Calculated properties

Within GGA-PBEsol, the band of the rock of CH3 bonded to N (mixed with the antisymmetric N-C stretch of CH3 bonded to N; the 3rd highest in wavenumber of 3 such; one mode per cell) at the reacting site after the step Zn-O-H* + Hf(NMe2)4 → Zn-O-Hf(NMe2)3* + HNMe2 (earlier: ZnMe2 binds at O-H and loses Me as CH4, then H2O replaces the grafted group's Me with OH, releasing CH4) on hydroxylated (101) face of α-cristobalite SiO2 with 4.9 OH nm⁻² present as single silanols (cell area 1.6 nm²) (remark: such values missed their lab check in r2SCAN+rVV10; the product may have lower forms) is found to have a wave number (harmonic) of 1031 1/cm.